Simulation summary

formula, symmetry, functional, result
VW4Mo3, Immm, r2SCAN, ⟨q_Bader⟩(V) 0.82 e; ⟨q_Bader⟩(W) -0.19 e; ⟨q_Bader⟩(Mo) -0.02 e
CaMgCu, P-62m, r2SCAN, ⟨q_Bader⟩(Ca) 1.30 e; ⟨q_Bader⟩(Mg) 1.06 e; ⟨q_Bader⟩(Cu) -2.36 e
TmCuAs2, P4/nmm, r2SCAN, ⟨q_Bader⟩(Tm) 1.70 e; ⟨q_Bader⟩(Cu) 0.11 e; ⟨q_Bader⟩(As) -0.90 e
RbSc(SeO3)2, P6_3mc, r2SCAN, ⟨q_Bader⟩(Rb) 0.89 e; ⟨q_Bader⟩(Sc) 2.17 e; ⟨q_Bader⟩(Se) 2.10 e; ⟨q_Bader⟩(O) -1.21 e
C11H15NO3, P-1, r²SCAN+rVV10, ⟨q_Bader⟩(C) 0.31 e; ⟨q_Bader⟩(H) 0.10 e; ⟨q_Bader⟩(O) -1.20 e; ⟨q_Bader⟩(N) -1.36 e
CoSbTe, P2/m, r2SCAN, ⟨q_Bader⟩(Co) -0.05 e; ⟨q_Bader⟩(Sb) 0.12 e; ⟨q_Bader⟩(Te) -0.07 e
RbK2RhCl6, Pmmn, r²SCAN+rVV10, ⟨q_Bader⟩(Rb) 0.87 e; ⟨q_Bader⟩(K) 0.88 e; ⟨q_Bader⟩(Rh) 1.04 e; ⟨q_Bader⟩(Cl) -0.61 e
CeMo2O8, P-3m1, r²SCAN+rVV10, ⟨q_Bader⟩(Ce) 2.55 e; ⟨q_Bader⟩(Mo) 2.74 e; ⟨q_Bader⟩(O) -1.00 e